First-principles data

r2SCAN+rVV10 predicts that AlN, layered hexagonal, buckling suppressed by constraint, cation-site dopants Zn (16.7%) and Ti (16.7%) (epitaxially strained to the (0001) plane of the wurtzite phase at -2% biaxial strain, single Al₃₂Zn₈Ti₈N₄₈ SQS) has an average volume per cation of 19.33 Å³, an axial ratio c/a of 1.498 and a mean of the two in-plane normal stresses (positive in tension) of -42.6 GPa.

r2SCAN+rVV10 predicts that Na/Ga co-doped rocksalt ZnO with 4.17% Na and 4.17% Ga on the cation sites (relaxed lattice parameters and positions (zero stress), one Zn₄₄Na₂Ga₂O₄₈ SQS, no configurational averaging) has an average volume per cation of 19.32 Å³.

r2SCAN+rVV10 gives Pca2₁ Hf₀.₂₅Zr₀.₇₅O₂ with 6.25% Y on cation sites, compensated by vacancies on 1.56% of O sites (all stresses relaxed to zero, one SQS model Zr₂₃Hf₇Y₂O₆₃, homogeneous (not domain-wall) switching with polar and spacer layers swapped) an average volume per cation in the transition-state structure of 34.07 Å³ and a theoretical electronic band gap (at the transition state) of 4.12 eV.

r2SCAN+rVV10 gives Pca2₁ ZrO₂ with 3.12% Zn on cation sites, compensated by vacancies on 1.56% of O sites (polar-phase (111) in-plane lattice, ε∥ = -2%, this phase in its lowest-energy epitaxial orientation, single quasirandom Zr₃₁ZnO₆₃ supercell) an average volume per cation of 33.19 Å³ and a mean of the two in-plane normal stresses (positive in tension) of -7.4 GPa.

r2SCAN+rVV10 gives wurtzite-structure AlN containing 16.7 at.% beryllium and 16.7 at.% germanium relative to total cations (0 GPa, one Al₃₂Be₈Ge₈N₄₈ quasirandom supercell, spatially uniform +P to −P switching through P6_3/mmc) an average volume per cation in the transition-state structure of 19.21 Å³, a (c/a)_TS of 1.335 and a theoretical electronic band gap (at the transition state) of 2.24 eV.

r2SCAN+rVV10 predicts that wurtzite-structure GaN containing 4.17 at.% calcium and 4.17 at.% germanium relative to total cations (relaxed lattice parameters and positions (zero stress), one Ga₄₄Ca₂Ge₂N₄₈ SQS, no configurational averaging) has an average volume per cation of 23.02 Å³, an axial ratio c/a of 1.626 and an average internal cell parameter u, in units of c of 0.3772.

r2SCAN+rVV10 gives polar orthorhombic Hf₀.₅Zr₀.₅O₂ (space group Pca2_1) with 12.5% of the cations replaced by Y and 6.25% of the anions replaced by F (relaxed lattice parameters and positions (zero stress), one Hf₁₄Zr₁₄Y₄O₆₀F₄ SQS, no configurational averaging) an average volume per cation of 34.34 Å³ and an avg. polar displacement of anions vs. ideal fluorite lattice sites of 0.275 Å.

r2SCAN+rVV10 gives Pca2₁ ZrO₂ with 6.25% Er on cation sites, compensated by vacancies on 1.56% of O sites (ε = 0% (biaxial), (111) film, Zr₃₀Er₂O₆₃ SQS supercell, uniform P reversal, oxygen moving across the cation planes via a Pbcm structure) (remark: 4f levels left out) an average volume per cation in the transition-state structure of 33.65 Å³ and a theoretical electronic band gap (at the transition state) of 3.63 eV.

r2SCAN+rVV10 gives wurtzite ZnO doped with Ti (4.17% of cation sites), charge-compensated by cation vacancies (4.17% of cation sites) (0 GPa, one Zn₄₄Ti₂O₄₈ quasirandom supercell, spatially uniform +P to −P switching through P6_3/mmc) an average volume per cation in the transition-state structure of 22.38 Å³, a (c/a)_TS of 1.302 and a theoretical electronic band gap (at the transition state) of 1.58 eV.

r2SCAN+rVV10 predicts that rock salt Al0.67Sc0.33N with C on 2.08% of the anion sites and O on 2.08% of the anion sites (relaxed lattice parameters and positions (zero stress), one Al₃₂Sc₁₆CN₄₆O SQS, no configurational averaging) has an average volume per cation of 18.74 Å³.

r2SCAN+rVV10 predicts that rock salt Zn0.67Mg0.33O with Ca on 4.17% of the cation sites (stress-free, one quasi-random Zn30Mg16Ca2O48 cell) has an average volume per cation of 19.31 Å³.

r2SCAN+rVV10 predicts that rock salt AlN with Ga on 12.5% of the cation sites and Gd on 12.5% of the cation sites (stress-free, one quasi-random Al36Ga6Gd6N48 cell) has an average volume per cation of 18.86 Å³.